Simulation summary

* NiSrF₆(112̄0) surface (space group R3̄m, rhombohedral), against: water: band alignment (HSE06, as a correction to r2SCAN) band-edge margin for hydrogen production at pH 7 with the HSE06 hybrid functional -2.99 eV, band-edge overpotential for oxygen evolution χ(O₂) at pH 7 (HSE06) 5.69 eV, limiting margin by which the HSE06 band edges straddle the water redox potentials at pH 7 -2.99 eV